PBEsol on rescaled r²SCAN geometries run on TaN [P-6m2], Br bound to the Ta vacancy, 6 N and 7 Ta around the Br atom, energy to form the vacancy counted, Br2 gas as the Br source, removed Ta placed in a pure Ta reservoir (remark: not checked against measurements) finished: heat of solution without zero-point correction = 7.36 eV, solution energy including r2SCAN zero-point energy = 7.39 eV
DFT-PBEsol run on Bi/Ru(0001) (single adatom, B step, triangular microfacet) (remark: the same calculation in r2SCAN+rVV10 missed its lab check on metal adatoms) finished: ΔE_ads at the bottom of the step, from the free atom (negative for exothermic adsorption) = -5.174 eV
HSE06 on r²SCAN+rVV10 geometries run on the 180° domain wall on (010) in polar orthorhombic (Pca21) Hf0.5Zr0.5O2, with the tetragonal pattern reversed and the polar layers in register, which is locally Pbca, cations ordered in planes that alternate along b (remark: not checked against measurements) finished: wall energy = -12.7 mJ/m²
DFT-HSE06 run on monoclinic ZrO2, Pt dopant on a Zr site, total magnetic moment 0 μB for q = -2 and 1 μB for q = -3 (remark: one charge is never the lowest (negative U); such values missed their lab check) finished: relaxation energy in charge state -2, from the equilibrium geometry of charge state -3 = 1.61 eV, Huang–Rhys factor S for relaxation in charge state -2 from the geometry of charge state -3 = 32, effective vibrational energy ħΩ of the charge -2 state along the -2/-3 configuration coordinate = 47 meV, effective vibrational energy ħΩ of the charge -3 state along the -2/-3 configuration coordinate = 37 meV